Simulation summary

Crystal  Case  Theory  Remark  Result
vitreous Al2O3  one He atom  r2SCAN on r2SCAN+rVV10 geometries  not checked against measurements; a learned potential made the glass  median percolation barrier for permeation through 5 glass cells, each measured from the free gas 1.60 eV; activation energy for diffusion, from the most stable site to the top of the easiest path through the glass (median of 5 cells) 1.39 eV
methylated silica glass (SiCOH) with equal numbers of methyl groups and Si atoms (simulation cell Si22C22O33H66)  one CO2 molecule, at one cell's bottleneck, centred 2.23 Å from the nearest atom of the undisturbed glass, closest contact O to H 2.40 Å  r2SCAN on r2SCAN+rVV10 geometries  not checked against measurements; the glass is a bond-switching model; one of the path's saddles is unconfirmed, so the barrier may be too low  activation energy of permeability (peak of the lowest-barrier path across the glass, gas-phase reference) 0.15 eV; migration energy Em (deepest site to the peak of the lowest-barrier path across the glass) 0.28 eV
amorphous SiN:H containing 20 at.% hydrogen (modeled as Si44N62H26)  one N2 molecule, at one cell's bottleneck, in a ring of 6 Si and 6 N atoms, centred 1.52 Å from the nearest atom of the undisturbed glass, closest contact N to H 2.03 Å  r2SCAN+rVV10  not checked against measurements; the glass is a bond-switching model; for the intact gas, which may also react with the glass  activation energy of permeability (peak of the lowest-barrier path across the glass, gas-phase reference) 3.24 eV; migration energy Em (deepest site to the peak of the lowest-barrier path across the glass) 2.94 eV; permeation-barrier zero-point correction ΔE_ZPE 0.07 eV
hydrogenated amorphous silicon carbonitride (a-SiCN:H, 39 at.% H, Si36N22C28H54 cell)  one HF molecule, at one cell's bottleneck, centred 2.38 Å from the nearest atom of the undisturbed glass, closest contact H to H 1.96 Å  PBE0-D3(BJ) on r2SCAN+rVV10 geometries  not checked against measurements; the glass is a bond-switching model; for the intact gas, which may also react with the glass; the barrier is only a lower bound for its path; the top is approximate, as no saddle converged  activation energy of permeability (peak of the lowest-barrier path across the glass, gas-phase reference) -0.21 eV; migration energy Em (deepest site to the peak of the lowest-barrier path across the glass) 0.49 eV
organosilicate glass (SiCOH) with one methyl group to three Si (modelled as Si30C10O55H30)  one CH4 molecule, at one cell's bottleneck, centred 1.16 Å from the nearest atom of the undisturbed glass, closest contact H to H 2.15 Å  PBE0-D3(BJ) on r2SCAN+rVV10 geometries  not checked against measurements; the glass is a bond-switching model  activation energy of permeability (peak of the lowest-barrier path across the glass, gas-phase reference) 0.67 eV; migration energy Em (deepest site to the peak of the lowest-barrier path across the glass) 0.99 eV
fluorine-doped silicate glass (SiOF) with 7 at% F (Si36F8O68 supercell)  one H2 molecule, at one cell's bottleneck, in a ring of 12 Si and 12 O atoms, centred 2.5 Å from the nearest atom of the undisturbed glass, closest contact H to O 2.39 Å  r2SCAN on r2SCAN+rVV10 geometries  not checked against measurements; the glass is a bond-switching model  activation energy of permeability (peak of the lowest-barrier path across the glass, gas-phase reference) 0.10 eV; migration energy Em (deepest site to the peak of the lowest-barrier path across the glass) 0.15 eV
vitreous SiO2  one NH3 molecule, at one cell's bottleneck, in a ring of 10 Si and 10 O atoms, centred 2.48 Å from the nearest atom of the undisturbed glass, closest contact H to O 2.11 Å  rev-vdW-DF2 on r2SCAN+rVV10 geometries  not checked against measurements; a learned potential made the glass; a lower path may be missing  activation energy of permeability (peak of the lowest-barrier path across the glass, gas-phase reference) 0.11 eV; migration energy Em (deepest site to the peak of the lowest-barrier path across the glass) 0.86 eV
B-doped silica glass with B/Si = 4/15 (simulated as Si30B8O72)  one Ar atom, at one cell's bottleneck, in a ring of 7 Si, 1 B and 8 O atoms, centred 1.94 Å from the nearest atom of the undisturbed glass, closest contact Ar to O 2.65 Å  PBE0-D3(BJ) on r2SCAN+rVV10 geometries  not checked against measurements; the glass is a bond-switching model  activation energy of permeability (peak of the lowest-barrier path across the glass, gas-phase reference) 1.45 eV; migration energy Em (deepest site to the peak of the lowest-barrier path across the glass) 1.68 eV
vitreous Si4O5N2  one Xe atom  r2SCAN on r2SCAN+rVV10 geometries  not checked against measurements; a learned potential made the glass  median percolation barrier for permeation through 5 glass cells, each measured from the free gas 5.03 eV; activation energy for diffusion, from the most stable site to the top of the easiest path through the glass (median of 5 cells) 4.75 eV
borophosphosilicate glass with a 3:2:14 molar ratio of boron to phosphorus to silicon (model composition Si28B6P4O75)  one Ne atom, at one cell's bottleneck, in a ring of 5 Si, 1 B, 1 P and 7 O atoms, centred 2.25 Å from the nearest atom of the undisturbed glass, closest contact Ne to B 2.47 Å  rev-vdW-DF2 on r2SCAN+rVV10 geometries  not checked against measurements; the glass is a bond-switching model  activation energy of permeability (peak of the lowest-barrier path across the glass, gas-phase reference) 0.32 eV; migration energy Em (deepest site to the peak of the lowest-barrier path across the glass) 0.42 eV
a-Si:H supercell of composition H12Si108 (hydrogen atomic fraction 10%)  one HF molecule, at one cell's bottleneck, in a ring of 10 Si atoms, centred 2.02 Å from the nearest atom of the undisturbed glass, closest contact H to Si 2.22 Å  r2SCAN+rVV10  not checked against measurements; a learned potential made the glass; bonds of the glass change; for the intact gas, which may also react with the glass; another electronic state may be lower; one of the path's saddles is unconfirmed, so the barrier may be too low  activation energy of permeability (peak of the lowest-barrier path across the glass, gas-phase reference) 2.32 eV; migration energy Em (deepest site to the peak of the lowest-barrier path across the glass) 2.68 eV; permeation-barrier zero-point correction ΔE_ZPE 0.00 eV
vitreous Al2SiO5  one He atom, at one cell's bottleneck, in a ring of 3 Al, 3 Si and 6 O atoms, centred 1.71 Å from the nearest atom of the undisturbed glass, closest contact He to O 2.24 Å  PBE0-D3(BJ) on r2SCAN+rVV10 geometries  not checked against measurements; a learned potential made the glass  activation energy of permeability (peak of the lowest-barrier path across the glass, gas-phase reference) 0.69 eV; migration energy Em (deepest site to the peak of the lowest-barrier path across the glass) 0.67 eV
Si42C10O64 model of amorphous silicon oxycarbide containing 9 at.% carbon and no hydrogen  one HCl molecule, at one cell's bottleneck, in a ring of 12 Si, 1 C and 11 O atoms, centred 2.72 Å from the nearest atom of the undisturbed glass, closest contact H to O 1.94 Å  PBE0-D3(BJ) on r2SCAN+rVV10 geometries  not checked against measurements; the glass is a bond-switching model; for the intact gas, which may also react with the glass; the top is approximate, as no saddle converged  activation energy of permeability (peak of the lowest-barrier path across the glass, gas-phase reference) -0.18 eV; migration energy Em (deepest site to the peak of the lowest-barrier path across the glass) 0.25 eV
amorphous SiO2 network averaging 1/6 OH group per Si atom (model stoichiometry Si36O75H6)  one He atom  rev-vdW-DF2 on r2SCAN+rVV10 geometries  not checked against measurements; the glass is a bond-switching model  median percolation barrier for permeation through 5 glass cells, each measured from the free gas 0.27 eV; activation energy for diffusion, from the most stable site to the top of the easiest path through the glass (median of 5 cells) 0.32 eV
hydrogenated amorphous silicon carbonitride (a-SiCN:H, 21 at.% H, Si46N32C26H28 cell)  one Kr atom, at one cell's bottleneck, in a ring of 8 Si, 4 C and 4 N atoms, centred 1.57 Å from the nearest atom of the undisturbed glass, closest contact Kr to H 2.20 Å  r2SCAN+rVV10  not checked against measurements; the glass is a bond-switching model  activation energy of permeability (peak of the lowest-barrier path across the glass, gas-phase reference) 2.68 eV; migration energy Em (deepest site to the peak of the lowest-barrier path across the glass) 3.02 eV; permeation-barrier zero-point correction ΔE_ZPE 0.02 eV
methyl-terminated OSG (SiCOH) with Me/Si ≈ 0.67 (Si27C18O45H54 cell)  one Ne atom, at one cell's bottleneck, centred 1.88 Å from the nearest atom of the undisturbed glass, closest contact Ne to H 2.09 Å  rev-vdW-DF2 on r2SCAN+rVV10 geometries  not checked against measurements; the glass is a bond-switching model  activation energy of permeability (peak of the lowest-barrier path across the glass, gas-phase reference) 0.30 eV; migration energy Em (deepest site to the peak of the lowest-barrier path across the glass) 0.39 eV